DFT results

At the DFT-r2SCAN level, rhombohedral MgCdZn3Se5 (magnesium cadmium zinc selenide) (space group No. 160) shows a volume of 25 Å³ per atom. According to r²SCAN+SOC, tetragonal HfFeNiSi2 (hafnium iron nickel silicide) (space group No. 119) (-0.8% strain applied along the [001] axis) has a volume of 13 Å³ per atom. At the PET-OMat-S (machine-learned potential) level, tetragonal Ge2 Hf1 O8 Zr1 (space group No. 119) (under biaxial strain of -1.5% in the (100) plane) shows a volume of 12 Å³ per atom. According to DFT-r2SCAN, hexagonal SrPt3Si2 (strontium platinum silicide) (space group No. 191) has a volume of 18 Å³ per atom.